{"formula": "non-crystalline sp² BN", "case": "one NH3 molecule, lowest-energy interstitial site of one cell, centre 2.39 Å from the nearest pristine host atom, shortest contact with the host N···B 1.55 Å", "xc": "PBE0-D3(BJ) on r2SCAN+rVV10 geometries", "remark": "not checked against measurements; the glass is a bond-switching model; bonds of the glass change; for the intact gas, which may also react with the glass; counted from a lower form of the glass", "binding energy of the dissolved species in the host (free gas as zero, negative if bound) [eV]": -3.34}
{"formula": "titanium trialuminide", "sg": "I4/mmm", "case": "sodium dopant on a titanium site", "xc": "PBEsol on r2SCAN geometries", "remark": "not checked against measurements", "Na impurity formation energy, referenced to bulk Na and bulk Ti [eV]": 2.89}
{"formula": "dimolybdenum carbide", "sg": "Pbcn", "case": "cobalt dopant on a carbon site, Δμ_i ≤ 0 and vacancy E_f ≥ 0 as the only bounds on the rich limits, no limits from other compounds", "xc": "r²SCAN", "remark": "not checked against measurements", "Co impurity formation energy in the Mo-rich limit, referenced to bulk Co [eV]": 3.54, "Co impurity formation energy in the C-rich limit, referenced to bulk Co [eV]": 4.05}
{"formula": "Zn atom inserted into amorphous In2O3", "case": "net charge +2, Fermi energy at midgap, cell average over ground-state sites", "xc": "HSE06 on r2SCAN geometries", "remark": "not checked against measurements; a learned potential made the glass", "solution energy relative to a free zinc atom [eV]": -4.47}